DFT results

compound  space group  case  method  strain averaged over the two transverse directions [%]
Li<sub>2</sub>MnV<sub>3</sub>O<sub>8</sub>  R3m  -1.5% axial strain in the [0001] direction  DFT (PBE)  0.344